Compound & Symmetry & System & Theory & Remark & Result & experimental value \\
\hline
α-aluminum phosphate & - & 5 GPa & DFT-r2SCAN & - & calculated E_gap 6.7 eV & AlPO4 (phase not stated) at ambient pressure: optical gap = 8.1 eV \\
tungsten trioxide & P1 & - & DFT-PBE & - & longest W bond length in the first coordination shell 2.066 Å & - \\
ZnNi2Fe & Pmmm & - & DFT-PBE & - & crystal density 8.410 g/cc; mean nearest-neighbor separation 2.517 Å; length of lattice vector a 2.591 Å; lattice parameter b 3.445 Å; cell parameter along the c axis 5.278 Å; ⟨dNN⟩ (Fe site, 12-fold coordination) 2.543 Å & - \\
Ni3ErP2 & P6/mmm & - & DFT-PBE & - & volume per atom 13 Å³/atom & - \\
Li2ZnSnSe4 & I-4 & +2% biaxial strain in the (001) plane & GLLB-SC & - & calculated direct gap Eg,dir 2.735 eV & unstrained Li2ZnSnSe4 (monoclinic, Pc): band gap = 2.0 eV \\
YLi2 & Fd-3m & - & DFT-PBEsol & - & volume per atom 23 Å³/atom & - \\
BiPbZn2 & Pm & - & MACE-MPA-0 (machine-learned potential) & doubtful & volume per atom 24 Å³/atom & - \\
Ir3LaGeSi & P6/mmm & under biaxial strain of -3% in the (0001) plane & DFT-PBEsol & - & strain energy 38.22 meV per atom; mean in-plane stress (negative in compression) -12.26 GPa & - \\
Pb2Ge2Se3Te3 & Cm & +1.5% [010] uniaxial strain & PET-OMat-S (machine-learned potential) & - & volume per atom 29 Å³/atom & - \\
bcc niobium & - & - & GFN1-xTB (tight binding) & - & bulk modulus K 100 GPa & bulk modulus = 169 GPa (bcc) \\
Ni4Co3Ge4 & P3m1 & under biaxial strain of +1% in the (11-20) plane & PET-OMat-S (machine-learned potential) & - & strain energy 1.667 meV per atom; mean in-plane stress (negative in compression) 2.063 GPa & - \\
Fe4Os4La3B6 & Fmm2 & - & SevenNet-0 (machine-learned potential) & - & volume per atom 13 Å³/atom & - \\